First-principles data

intermetallic Ti4MoAl3 [P4/mmm]
functional: rSCAN
density of states within about 0.2 eV of the Fermi level: 0.673 states/eV per atom

intermetallic Zr2CrMnCo2 [Cmcm]
functional: r2SCAN
remark: doubtful: it relaxed to a cell whose proportions differ from the given one's by over 8%
lowest optical phonon at the zone centre (negative if imaginary): 73.20 cm⁻¹

ZrRuSi4C6 [Pmm2]
functional: LDA
density of states within about 0.4 eV of the Fermi level: 0.250 states/eV per atom

CdGa4S7 (cadmium gallium sulfide) [C2/c]
functional: r2SCAN
remark: doubtful
hole mass (harmonic mean over directions): 0.833 m_e

Ni2Co3RuSi4 [C2/m]
functional: r2SCAN
volume: 11.9 Å³ per atom

CO2 [Pbcn], at 2 GPa
functional: r2SCAN+D3(BJ)
remark: doubtful
hole mass (harmonic mean over directions): 2.499 m_e

HgTl2PbBr4 (mercury thallium lead bromide) [C2/m]
functional: PBEsol
mean electron effective mass: 0.29 electron masses

Ag2SiSe3 [Cc]
functional: PBEsol
remark: doubtful
hole mass (harmonic mean over directions): 0.941 m_e

antimony pentachloride [P21/c], at 2 GPa
functional: r2SCAN+D3(BJ)
calculated band gap: 2.06 eV

Zr2SnSe6 (zirconium tin selenide) [P-31m]
functional: r2SCAN+D3(BJ)
volume: 26.1 Å³ per atom

CuAlSnSe4 [I-4]
functional: mBJ
calculated band gap: 1.21 eV
experimental value: CuAlSnSe4 (tetragonal): band gap 1.9 eV

intermetallic FePt3 [I4/mmm], +1.5% biaxial strain in the (001) plane
functional: HSE12s
calculated band gap: 0.00 eV

ScTi3Si2 (scandium titanium silicide) [Fmm2]
functional: r2SCAN-L
density of states within about 0.2 eV of the Fermi level: 0.854 states/eV per atom

Sr2BiI (strontium bismuth iodide) [R-3m]
functional: PET-OMat-S (machine-learned potential)
volume: 42.2 Å³ per atom

ordered Ag2Sn0.5Si0.5STe2 [Cm]
functional: HSE06
shortest distance from Si to its first shell of neighbours: 2.185 Å
longest distance from Si to its first shell of neighbours: 2.482 Å

intermetallic Co7Ag [P-6m2]
functional: EAM (force field)
volume: 12.0 Å³ per atom

MnPtP (manganese platinum phosphide) [P4/nmm]
functional: WC
formation energy: -0.16 eV per atom

C12H10Cl2ZnN2O4 [P-1]
functional: vdW-DF-cx
mean electron effective mass: 2.46 electron masses

CsRb2RhO4 (cesium rubidium rhodium oxide) [I-4m2], -1% uniaxial strain along [001]
functional: HSE06
calculated band gap: 1.30 eV

Rb2CsNbO4 [I-4]
functional: LDA
remark: doubtful: it includes the strain energy of another functional's geometry
energy relative to the I-42m order: 19.29 meV/atom

LaTiFe2Ge2 (lanthanum titanium iron germanide) [P-3m1]
functional: SevenNet-l3i5 (machine-learned potential)
shear modulus (Hill average): 37.68 GPa
Young's modulus (Hill average): 100.4 GPa
elastic constant C11: 162.0 GPa
elastic constant C12: 94.54 GPa
elastic constant C13: 59.45 GPa
elastic constant C33: 153.3 GPa

intermetallic W2RuAg [Pmm2], at 4 GPa
functional: BEEF-vdW
volume: 15.5 Å³ per atom

CrCu5 [C2/m]
functional: r2SCAN
density of states within about 0.4 eV of the Fermi level: 0.382 states/eV per atom
largest spin moment on one atom: 3.613 μB

KAgC2N2 [R-3m]
functional: PBEsol
lowest optical phonon at the zone centre (negative if imaginary): 51.98 cm⁻¹
onset of strong absorption (10 per μm): 3.528 eV
reflectance at 589 nm: 7.492 %
refractive index at 589 nm: 1.754
extinction coefficient at 589 nm: 0.000
refractive index at 193 nm: 1.933
experimental value: KAgC2N2 (P-31c): refractive index 1.63 (at 589 nm, along c, 298 K)